DFT results

FeSi-type ruthenium monosilicide / PET-MAD-S 1.6 (machine-learned potential) / cell volume per atom 13.1 A^3/atom
InGa$_{2}$Al$_{2}$P$_{5}$ [#160] / GGA-PBEsol / cell volume per atom 21.3 A^3/atom
HfWO$_{5}$ [#51] / PET-OMat-S (machine-learned potential) / cell volume per atom 13.0 A^3/atom
GST-124 [#160] / optB88-vdW / cell volume per atom 32.1 A^3/atom
CuInAl [Fmmm] / GGA-PBEsol / cell volume per atom 16.9 A^3/atom
AlGa$_{3}$PAs$_{3}$ [#6] / DFT-LDA / cell volume per atom 21.6 A^3/atom
ordered VAs$_{0.5}$P$_{0.5}$ [#38] / PET-OMat-S (machine-learned potential) / cell volume per atom 14.4 A^3/atom
MoSeTe [#164] / PET-OMat-S+D3(BJ) (machine-learned potential) / cell volume per atom 22.0 A^3/atom